amorphous HfO$_{2}$ with a surface OH density of 6.7 nm⁻², surface Hf atom (bonded to 6 O, and to N of the adsorbate; 3.3 Å below the adsorbate-free surface's top heavy atom) beside intact adsorbed NF3, adsorbate coverage of 0.84 per nm² / PBEsol ΔSCF on r2SCAN+rVV10 geometries (remark: its lab check passed, but had no case like this; one small patch, and a learned potential made the glass; its calibration, in a metal, may not carry over; less sure for a transition metal in a compound) / binding energy E$_{b}$ of the hafnium 4f7/2 level with respect to the vacuum level of the surface without adsorbates (calibrated to one measured line) 20.44 eV
α-cristobalite SiO2(101) with 4.9 single silanols per nm², Hf atom (in C7H12HfNO; bonded to O, N and 5 C, and to O of the surface) of the adsorbed product of the step O-Hf(C5H5)(NMe2)2* + H2O → O-Hf(C5H5)(NMe2)(OH)* + HNMe2 (earlier: HfCp(NMe2)3 binds at O-H and loses NMe2 as HNMe2), coverage 0.61 per nm² / HSE06 ΔSCF on r2SCAN+rVV10 geometries (remark: its lab check passed, but had no case like this; its calibration, in a metal, may not carry over; the product may have lower forms; less sure for a transition metal in a compound) / binding energy E$_{b}$ of the hafnium 4f7/2 level with respect to the vacuum level of the surface without adsorbates (calibrated to one measured line) 21.71 eV
hydroxylated α-Al$_{2}$O$_{3}$(0001) slab carrying 15.3 bridging OH groups per square nanometer of surface, Hf atom (in C6H17HfN2O; bonded to O and 2 N, and to 3 O of the surface) of the adsorbed product of the step O-Hf(NEtMe)3* + H2O → O-Hf(NEtMe)2(OH)* + HNEtMe (earlier: Hf(NEtMe)4 binds at O-H and loses NEtMe as HNEtMe), adsorbate coverage of 0.73 per nm² / r2SCAN ΔSCF on r2SCAN+rVV10 geometries (remark: its lab check passed, but had no case like this; its calibration, in a metal, may not carry over; the product may have lower forms; less sure for a transition metal in a compound) / binding energy E$_{b}$ of the hafnium 4f7/2 level with respect to the vacuum level of the surface without adsorbates (calibrated to one measured line) 19.52 eV